La3Pt4As4 (No. 71)
functional: r2SCAN meta-GGA
volume-specific absorption cross-section σ_abs/V of a small sphere in H₂O (400–700 nm): 14 μm²/μm³
volume-specific absorption cross-section σ_abs/V of a small sphere in H₂O (700–1350 nm): 6.6 μm²/μm³

CaNi3AgB (No. 191)
functional: r2SCAN meta-GGA
volume-specific absorption cross-section σ_abs/V of a small sphere in H₂O (400–700 nm): 19 μm²/μm³
volume-specific absorption cross-section σ_abs/V of a small sphere in H₂O (700–1350 nm): 5.8 μm²/μm³

PtIn6Ge2 (P-62m)
functional: r2SCAN meta-GGA
volume-specific absorption cross-section σ_abs/V of a small sphere in H₂O (400–700 nm): 8.4 μm²/μm³
volume-specific absorption cross-section σ_abs/V of a small sphere in H₂O (700–1350 nm): 2.0 μm²/μm³

WFeRh2 (No. 139)
functional: r2SCAN meta-GGA
volume-specific absorption cross-section σ_abs/V of a small sphere in H₂O (400–700 nm): 7.8 μm²/μm³
volume-specific absorption cross-section σ_abs/V of a small sphere in H₂O (700–1350 nm): 3.6 μm²/μm³

Pt12AgSb3 (No. 123)
functional: r2SCAN meta-GGA
volume-specific absorption cross-section σ_abs/V of a small sphere in H₂O (400–700 nm): 9.1 μm²/μm³
volume-specific absorption cross-section σ_abs/V of a small sphere in H₂O (700–1350 nm): 2.9 μm²/μm³

LaMg8Ir4 (No. 139)
functional: r2SCAN meta-GGA
volume-specific absorption cross-section σ_abs/V of a small sphere in H₂O (400–700 nm): 21 μm²/μm³
volume-specific absorption cross-section σ_abs/V of a small sphere in H₂O (700–1350 nm): 7.1 μm²/μm³

RhAuBi4 (No. 15)
functional: r2SCAN+rVV10
volume-specific absorption cross-section σ_abs/V of a small sphere in H₂O (400–700 nm): 11 μm²/μm³
volume-specific absorption cross-section σ_abs/V of a small sphere in H₂O (700–1350 nm): 4.2 μm²/μm³

Pt8Au (No. 71)
functional: r2SCAN meta-GGA
volume-specific absorption cross-section σ_abs/V of a small sphere in H₂O (400–700 nm): 12 μm²/μm³
volume-specific absorption cross-section σ_abs/V of a small sphere in H₂O (700–1350 nm): 2.0 μm²/μm³

SrMg2CrH8 (No. 164)
functional: r2SCAN meta-GGA
volume-specific absorption cross-section σ_abs/V of a small sphere in H₂O (400–700 nm): 3.0 μm²/μm³
volume-specific absorption cross-section σ_abs/V of a small sphere in H₂O (700–1350 nm): 7.8 μm²/μm³

Hf2Mo3Si4 (No. 14)
functional: r2SCAN meta-GGA
volume-specific absorption cross-section σ_abs/V of a small sphere in H₂O (400–700 nm): 14 μm²/μm³
volume-specific absorption cross-section σ_abs/V of a small sphere in H₂O (700–1350 nm): 5.0 μm²/μm³

La4IrSn (C2/c)
functional: r2SCAN meta-GGA
volume-specific absorption cross-section σ_abs/V of a small sphere in H₂O (400–700 nm): 16 μm²/μm³
volume-specific absorption cross-section σ_abs/V of a small sphere in H₂O (700–1350 nm): 5.3 μm²/μm³

Ni3PtGa3Al (No. 146)
functional: r2SCAN meta-GGA
volume-specific absorption cross-section σ_abs/V of a small sphere in H₂O (400–700 nm): 13 μm²/μm³
volume-specific absorption cross-section σ_abs/V of a small sphere in H₂O (700–1350 nm): 5.0 μm²/μm³